Simulation summary

rock-salt yttrium(III) nitride, -1.5% uniaxial strain along [001]; PBEsol; lowest optical phonon at the zone centre (negative if imaginary): 160.8 cm⁻¹
orthorhombic cesium magnesium zinc arsenide CsMg2Zn2As3 (Pmmm, No. 47); r2SCAN; lattice constant a: 4.211 Å; lattice constant b: 4.411 Å; lattice constant c: 10.78 Å; density: 4.453 g/cm³; mean distance to the nearest neighbour: 2.713 Å
SnGeSi (P-3m1); SCAN+rVV10; density of states within about 0.2 eV of the Fermi level: 0.031 states/eV per atom
orthorhombic intermetallic Cr2Ru3Ir3 (Fmmm, No. 69); LDA (remark: doubtful: it includes the strain energy of another functional's geometry); energy of mixing from CrIr3 and CrRu3 in the Pm-3m structure: -14.10 meV/atom
tetragonal intermetallic Mg3Cu2In (P4/mmm, No. 123), -1.5% biaxial strain in the (001) plane; PBEsol; density of states within about 0.2 eV of the Fermi level: 0.294 states/eV per atom
orthorhombic intermetallic TaPd5 (Cmmm, No. 65); optB88-vdW; density of states within about 0.2 eV of the Fermi level: 0.523 states/eV per atom
orthorhombic Ga3NP2 (Imm2, No. 44), +0.8% biaxial strain in the (001) plane; r2SCAN; volume: 17.0 Å³/atom
trigonal barium strontium copper silicide BaSrCu2Si2 (P-3m1, No. 164); r²SCAN+SOC; volume: 23.8 Å³/atom
monoclinic cesium strontium magnesium sulfide Cs2SrMg2S4 (C2/m, No. 12), -1.6% biaxial strain in the (001) plane; HSE06; calculated band gap: 3.78 eV
rhombohedral In2Al5P3Sb4 (R3m, No. 160); LDA; formation energy: -0.19 eV/atom
orthorhombic indium gallium selenide In3GaSe4 (Cmcm, No. 63); HSE06; formation energy: -0.56 eV/atom
Ga2SiSe (I-42d), -0.5% biaxial strain in the (100) plane; PBEsol; energy relative to the unstrained cell: 0.333 meV/atom; mean in-plane stress, positive in tension: -0.468 GPa